DFT results

Calculations on orthorhombic Cu6AlGa (Pmm2) with DFT-PBEsol yield an E_f of -0.16 eV atom⁻¹. With MACE-MPA-0 (machine-learned potential), we obtain for trigonal SrNbAsO6 (P312) an E_f of -2.39 eV atom⁻¹. With PET-MAD-S 1.6 (machine-learned potential), we obtain for monoclinic Al3BN4 (Pm) an E_f of -1.36 eV atom⁻¹. With AM05, we obtain for monoclinic PbCdSe2 (Cm) (remark: doubtful: it includes the strain energy of another functional's geometry) an E_f of -0.44 eV atom⁻¹. Calculations on tetragonal HfMoS5 (I4mm) with PET-OMat-S (machine-learned potential) yield an E_f of -0.45 eV atom⁻¹. Calculations on RbKH2 (P4/mmm) with DFT-PBE yield an E_f of -0.18 eV atom⁻¹. With MACE-MPA-0 (machine-learned potential), we obtain for orthorhombic PdS2 (Pbca) (remark: doubtful: it includes the strain energy of another functional's geometry) an E_f of -0.23 eV atom⁻¹. Experimentally, PdS2 (Pbca) has a formation enthalpy of -19.4 kcal/mol (298 K). With SevenNet-0+D3(BJ) (machine-learned potential), we obtain for MnSiN2 (Cm) an E_f of -0.57 eV atom⁻¹. Calculations on Zr3Si3N8 (R3) with PET-OMat-S (machine-learned potential) yield an E_f of -1.16 eV atom⁻¹. With DFT-PBEsol, we obtain for trigonal WMoSSe3 (P3m1) (remark: doubtful: it includes the strain energy of another functional's geometry) an E_f of -0.71 eV atom⁻¹. With DFT-PBE, we obtain for monoclinic Sc4O3S3 (P2/m) an E_f of -2.41 eV atom⁻¹. Calculations on wolframite-type ScTaO4 with BLYP yield an E_f of -3.52 eV atom⁻¹. Calculations on orthorhombic LiLaGeP2 (Pmmm) with DFT (r2SCAN) (remark: doubtful: it includes the strain energy of another functional's geometry) yield an E_f of -0.79 eV atom⁻¹. Calculations on tetragonal SnBi2Te4 (I-4m2) with DFT-PBE yield an E_f of -0.11 eV atom⁻¹. Experimentally, SnBi2Te4 (R-3m) has a formation enthalpy of -170.5 kJ/mol (298 K, EMF). Calculations on monoclinic YAlN2 (C2/m) with DFT-PBEsol (remark: doubtful: it includes the strain energy of another functional's geometry) yield an E_f of -1.47 eV atom⁻¹. Calculations on rhombohedral GeSn4C5 (R3m) with DFT (LDA) yield an E_f of 1.05 eV atom⁻¹. Calculations on orthorhombic CdZnSSe (Pmm2) with DFT (r2SCAN) yield an E_f of -0.83 eV atom⁻¹. With MACE-MPA-0 (machine-learned potential), we obtain for monoclinic Ti2Mo3Ni (Cm) an E_f of 0.07 eV atom⁻¹. Calculations on CdHgAsBr (R3m) with PET-OMat-S+D3(BJ) (machine-learned potential) yield an E_f of -0.23 eV atom⁻¹. With MACE-MPA-0 (machine-learned potential), we obtain for tetragonal Bi4Sn (I4/mmm) an E_f of 0.09 eV atom⁻¹. With PET-OMat-S (machine-learned potential), we obtain for orthorhombic AlBAsSb (Pmm2) an E_f of 0.16 eV atom⁻¹. With DFT-PBE, we obtain for tetragonal Nd6RuFe6In16 (I4/mmm) an E_f of -0.10 eV atom⁻¹. Calculations on Pd3Ag3Sn2 (Pm) with DFT (r2SCAN) (remark: doubtful: it includes the strain energy of another functional's geometry) yield an E_f of -0.04 eV atom⁻¹. With PBE+D3(BJ), we obtain for hexagonal NbMo2HfS8 (P-6m2) an E_f of -1.11 eV atom⁻¹. With DFT (r2SCAN), we obtain for Cu5In4Sn (Cm) an E_f of 0.08 eV atom⁻¹. With DFT (r2SCAN), we obtain for monoclinic Ta4WTi2C7 (Cm) an E_f of -0.74 eV atom⁻¹. With MACE-MPA-0 (machine-learned potential), we obtain for tetragonal MgHg4S5 (I-4m2) an E_f of -0.39 eV atom⁻¹. Calculations on BaSrTi2O6 (P4/mmm) with DFT-PBE yield an E_f of -3.12 eV atom⁻¹. Calculations on orthorhombic ZrSbH3 (Cmcm) with PET-OMat-S (machine-learned potential) yield an E_f of -0.15 eV atom⁻¹. With PBE+U, we obtain for triclinic La3Sb3V2O14 (P1) an E_f of -2.73 eV atom⁻¹. With MACE-MPA-0 (machine-learned potential), we obtain for hexagonal RePBr (P-6m2) (remark: doubtful: it includes the strain energy of another functional's geometry) an E_f of 0.25 eV atom⁻¹. With PET-OMat-S (machine-learned potential), we obtain for tetragonal PdMn (P4/mmm) (remark: doubtful: it relaxed to a cell whose proportions differ from the given one's by over 8%) an E_f of -0.21 eV atom⁻¹.